| crystal | symmetry | system | functional | remark | result |
|---|---|---|---|---|---|
| monoclinic zirconium oxide | - | substitutional C impurity at the O site paired with a substitutional Hf impurity at the Zr site | DFT (r2SCAN) | C_O–Hf_Zr(+6) may not be converged | metastable transition level (6+/5+) above E_v 2.25 eV |
| alpha-Al2O3 | R-3c | C on Al's site next to Y on Al's site | DFT (r2SCAN) | C_Al–Y_Al(-3) can rearrange into a lower defect; C_Al–Y_Al(-3) is lower with its parts further apart; C_Al–Y_Al(-3) has rearranged away from the named sites | metastable triple acceptor level (2−/3−) above E_v 5.48 eV |
| monoclinic hafnium dioxide | - | substitutional C impurity at the O site paired with a substitutional W impurity at the Hf site | hybrid DFT (HSE06) | the host may rearrange around C_O–W_Hf(+7); C_O–W_Hf(+7) may not be converged; C_O–W_Hf can rearrange into a lower defect | metastable transition level (7+/6+) above E_v 1.77 eV; metastable transition level (7+/6+) below E_c 3.92 eV |
| β-Ga2O3 | C2/m | Fe on Ga's site next to S on O's site | hybrid DFT (HSE06) | Fe_Ga–S_O(+4) may not be converged | metastable transition level (4+/3+) above E_v 1.64 eV; metastable transition level (4+/3+) below E_c 2.54 eV |